Simulation summary

With r²SCAN, we obtain for tetragonal CaCr2P2 in I4/mmm a maximum integrated spin magnetization within an atomic sphere of 2.65 μB.
With r²SCAN, we obtain for orthorhombic ScTi2Al in Cmcm a maximum integrated spin magnetization within an atomic sphere of 1.01 μB.
Calculations on orthorhombic Ba2U(SH)S4 in Cmc21 with r2SCAN+rVV10 yield a maximum integrated spin magnetization within an atomic sphere of 1.15 μB and an energy of the most stable non-altermagnetic spin configuration with respect to the most stable altermagnetic one of -2.6 meV per magnetic atom.
Calculations on monoclinic C7H7MnN7O in Cc with r2SCAN+rVV10 yield a maximum integrated spin magnetization within an atomic sphere of 4.06 μB, a splitting between spin-up and spin-down bands averaged over the top 1 eV of filled states of 0.016 eV, an average spin splitting in the lowest 1 eV of unoccupied states of 0.006 eV and an energy of the most stable non-altermagnetic spin configuration with respect to the most stable altermagnetic one of 10 meV per magnetic atom.